Calculated properties

- amorphous In-Ga-Zn oxide (In:Ga:Zn = 5:1:6), Zn atom (bonded to 4 O; 2.85 Å from the defect) at an O vacancy holding one H (charge +1; as H on metal; the missing O was bonded to 2 In and 2 Zn; nearest metals In at 1.8 Å, In at 2.1 Å, Zn at 2.4 Å, Zn at 2.7 Å and Zn at 2.9 Å): LAK on r2SCAN geometries (remark: such values missed their lab check; a learned potential made the glass; includes a lasting rearrangement of the glass; the sign means little, as η is near 1) C_Q(⁶⁷Zn) 13.6 MHz
- cuprite (Cu₂O), Na–H defect pair (Na_{Cu}–Hᵢ), charge +1, atom: Cu with 2 O at 1.98 to 1.99 Å and 2 Cu at 2.37 to 2.58 Å, 2.6 Å from the defect: PBEsol ΔSCF on r2SCAN geometries (remark: such values missed their lab check, which had only other elements) binding-energy shift of the Cu 2p photoemission peak from its position in the defect-free material 0.28 eV
- adsorbate-free rutile-type SnO₂(110), ordered monolayer of the carboxylic acid C7H6O2 (R-COOH → RCOO* + H*, R = phenyl, H* on a surface anion), packing density 3.11 molecules/nm², 2 per supercell: r2SCAN+rVV10 on rev-vdW-DF2 geometries (remark: not checked against measurements; sensitive to the slab's thickness) per-molecule reaction energy ΔEr (from the uncoated surface and gaseous reactant, ΔEr < 0 favorable) -2.91 eV
- cleavage of the Si–N bond in the cluster model Si(OSiH₃)₂(NH₂)–NHSiH₃ of silicon oxynitride by HF₂⁻ and NH₄⁺ in water, extra explicit H2O: 3, etchant: 1 mol/L, preassociated, mechanism: associative: B3LYP-D4/C-PCM (remark: this method missed its lab check; probably overstates the barrier, as another protonated group would leave first; ωB97M-V's Si-N barriers are far below those from measured etch rates) increase in Gibbs energy at 25 °C across the pair of points setting the barrier in ωB97M-V 42.7 kJ mol⁻¹
- cleavage of the Si–Br bond in the SiH₂(SiH₃)–Br cluster model of halogen-etched silicon by HF₂⁻ in aqueous solution, 3 extra explicit H2O, [etchant] = 1 M, associative pathway: ωB97M-V/SMD//B3LYP-D4 (remark: this method missed its lab check; rough, as its top isn't a saddle) free energy of activation ΔG_act (25 °C, max. rise from reactants or any prior minimum) 25.9 kJ mol⁻¹, base-10 logarithm of the per-bond Eyring rate in s⁻¹ at 25 °C and an etchant concentration of 1 mol L⁻¹ 8.3, dilute-limit log k at 25 °C (k = second-order Eyring rate constant per bond in M⁻¹ s⁻¹) 8.3
- amorphous Ga-Zn oxide (Ga:Zn = 2:1), Ga atom (bonded to 4 O; 3.65 Å from the defect) at an O vacancy (charge 0; the missing O was bonded to 2 Ga and 2 Zn; nearest metals Zn at 2.1 Å, Ga at 2.2 Å, Ga at 2.2 Å, Zn at 2.3 Å and Ga at 3.5 Å): HSE06 on r2SCAN geometries (remark: such values missed their lab check; a learned potential made the glass) ⁷¹Ga quadrupolar coupling constant C_Q -12.8 MHz
- α-Ge, C–O defect pair (C_{Ge}–Oᵢ), experimental lattice parameters, charge state 0, Cs symmetry: r²SCAN average O–Ge bond length (2 bonds of the defect O, 64-site supercell, single k-point) 1.770 angstrom, average C–Ge bond length (4 bonds of the defect C, 64-site supercell, single k-point) 2.085 angstrom, total spin magnetic moment 0 Bohr magnetons
- clean Ge-terminated Si(001)-(2×1), reaction Al (second layer) + Ge (top layer) → Al (top layer) + Ge (second layer) (direct exchange between the top two layers; the two bonded atoms swap places directly, with no adatom or vacancy to help), A = 2.36 nm² per surface cell: RPBE//r2SCAN+rVV10 (remark: not checked against measurements; the reference surface relaxed to a lower form) energy of the products relative to the reactants -0.51 eV, energy of reaction to the product, lowest-energy site found -0.26 eV
- polar orthorhombic (Pca21) HfO2 with Y on 6.25% of the cation sites and H on 3.12% of the anion sites, stress-free, one quasi-random Hf30Y2O62H2 cell, single domain, axis 1 the long one and 3 along the polarization as counted from fluorite: HSE06 (remark: not checked against measurements) second-order elastic constant C44 95 GPa, second-order elastic constant C55 85 GPa, second-order elastic constant C66 126 GPa
- monoclinic ZrO2 (space group P21/c), Ru on Zr's site, charge 0, spin 1, about C1 symmetry, nucleus: O with 1 Ru at 2.02 Å and 2 Zr at 2.12 to 2.18 Å, 2.02 Å from the atom with the most spin: HSE06 ¹⁷O principal hyperfine coupling constant (smallest in magnitude) 2.72 MHz, ¹⁷O HFC principal value Aii (second largest in magnitude) 5.68 MHz, largest-magnitude principal value of the ¹⁷O hyperfine tensor -12.3 MHz, core spin-polarisation contribution to A_iso(¹⁷O) 2.99 MHz
- gaseous InMeCl2, name: dichloro(methyl)indium: binary-encounter-Bethe (BEB) theory on G0W0 levels//ωB97X-D3(BJ) (remark: not checked against measurements) total electron ionization cross section at 100 eV 13.6 Å², total electron ionization cross section at 200 eV 10.8 Å², total electron ionization cross section at 500 eV 6.44 Å², total electron ionization cross section at 1000 eV 3.93 Å²
- reaction Ru(CH2CHCHCH2)(PhEt)* → Ru(CH2CHCHCH2)* + PhEt* on Ru(10-15) precovered with 11.8 H per nm², 1.69 nm² cell, PhEt: ethylbenzene: harmonic transition-state theory on RPBE//rev-vdW-DF2 (remark: an adsorbate's ring lies on the surface, and has nearly left its metal; may be too fast, as any rise to the separated fragments isn't counted) lg(k_fwd/s⁻¹) at 200 °C 11.7, lg(k_fwd/s⁻¹) at 300 °C 11.9, lg(k_fwd/s⁻¹) at 400 °C 12.1
- F on O's site in amorphous In-Zn oxide (In:Zn = 1:1), at an O site originally bonded to In at 2.10 Å, In at 2.14 Å, In at 2.17 Å, In at 2.18 Å: HSE06 (relaxed in HSE06) (remark: a learned potential made the glass; not checked against measurements; one site in one model) Fermi level, counted upwards from the conduction band minimum, at which the ion takes two electrons and parts into a neutral O vacancy and a distant ion (charge +1) 0.55 eV
- PtSi (001) (space group Pnma), MnP-type, b < a < c convention, 17.9 Å slab, 1×1-relaxed, 0.98 Å spacing between the planes at the cut, Si outermost on both faces: r²SCAN (remark: in r2SCAN the structure is unstable, or nearly so, even before it's strained) E_vac − EF 4.89 eV; vs expt.: PtSi (Pnma): work function = 4.97 eV
- gas-phase ligand exchange Ir(EtCp)(CO)2 + AlCl3 → IrCl(CO)2 + Al(EtCp)Cl2: ωB97X-D3(BJ) entropy of the singlet transition state for step 1 of 2 relative to the separated reactants at 298 K and 1 bar -200.5 J/(mol K), zero-point correction to the barrier measured from the separated reactants for step 1 of 2 on the singlet pathway 2.0 kJ mol⁻¹
- sinoite (Si₂ON₂), P on the N site (P_{N}): r²SCAN (remark: this charge state isn't settled) shortest P–Si bond length, q = -4 2.14 angstrom, off-center distance of the P dopant, charge state -4 2.38 angstrom
- MgO(100) at zero adsorbate coverage, ligand transfer O* + PCl3 → O-PCl2* + Cl*, which hands Cl to a top Mg atom (originally bonded to 5 O), surface area of 1.41 nm² per cell: r2SCAN+rVV10 (remark: not checked against measurements; a higher saddle may lie on the way; the saddle covers only a later part of the step; the saddle covers only part of the step; the saddle may be that of another motion) barrier height for the reverse reaction 0.06 eV
- amorphous 1:1:2 indium-gallium-zinc oxide, O atom (neighbours Ga at 1.93 Å (which has 4 O), Zn at 1.97 Å (3 O), Zn at 1.99 Å (4 O), Zn at 2.05 Å (4 O); 2.57 Å from the defect) at an O vacancy holding one H (charge +1; as H on metal; the missing O was bonded to 2 In and 2 Zn; nearest metals Zn at 1.7 Å, In at 2.2 Å, In at 2.5 Å, Zn at 2.7 Å and Ga at 3.2 Å): r²SCAN (remark: not checked against measurements; a learned potential made the glass; without the cell's charged background, about 0.2 eV higher per unit of positive charge; with the core hole its sign may differ) initial-state oxygen 1s core-electron binding energy minus its mean value in the film without defects 0.92 eV, defect-induced initial-state shift in the O 1s binding energy of the same atom 0.47 eV
- NH₂/NH-terminated β-Si₃N₄(0001) (6.0 and 6.0 nm⁻², respectively), reaction N-SiH2Cl* + N → N-SiHCl* + NH (hydrogen abstraction by a radical; following N-H* + SiH2Cl2 → N-SiH2Cl* + HCl; the grafted Si is bonded to one NH of the surface), in-plane supercell area of 1.50 nm²: HSE06-D3(BJ)//r2SCAN+rVV10 (remark: not checked against measurements; no other adsorption site was searched) E_ads before reaction (negative = bound) -0.09 eV
- rhombohedral LaAlO₃ (space group R-3c), C interstitial (Cᵢ): HSE06 (remark: r2SCAN misplaces the host's 4f levels; a lower state may be missing; the host's gap may be too narrow; this method missed its lab check) (-1/-2) defect level above the top of the valence band 4.04 eV, (-1/-2) defect level below the bottom of the conduction band 1.44 eV
- interfacial Sb in the Mo(110)/Al₂O₃(0001) coincidence interface (alpha polymorph of Al₂O₃, Al-terminated), Γ = 1/0.77 atoms/nm², 11:4 interface supercell, twisted by 7.1°, Al₂O₃ lattice strained 2.4% and -3.9%: PBEsol (remark: the same calculation in r2SCAN missed its lab check; an idealized interface, with no sites tried inside the Al2O3; the cell's two interfaces act on each other across the thin layer) free-surface minus interface segregation energy per solute atom (Rice-Wang, negative = embrittling), with the solute on the Mo fracture surface -2.44 eV
- O vacancy near the interface of amorphous HfO₂ on monolayer WS₂, 6.1 Å into the amorphous HfO2 from interface 1, total charge 0, reaction: the O vacancy + H2 → 2 H on its cations: r2SCAN+rVV10 (remark: one path at one site in one model; the H2 is bound to the site; not checked against measurements) activation energy of the forward reaction 0.07 eV, backward barrier 1.57 eV, energy of reaction (final minus initial state) -1.49 eV
- association complex formed by Ta(CH₃)₃Cl₂ and Zn(C₂H₅)₂ in the gas phase before they exchange ligands to yield Ta(C₂H₅)(CH₃)₃Cl and Zn(C₂H₅)Cl, spin singlet: PBE0-D3(BJ)//ωB97X-D3(BJ) (remark: not checked against measurements) H_rel (298 K, separated reactants as zero) -13.0 kJ mol⁻¹
- wurtzite AlN (space group P6₃mc), Be–Mg defect pair (Be_{Al}–Mg_{Al}), charge -1, spin 1/2, about Cs symmetry, nucleus: N with 4 Al at 1.88 to 1.90 Å, 2.92 Å from the atom with the most spin, mean of 2 alike: r2SCAN on HSE06 geometries local spin population from Voronoi analysis 0.033 electrons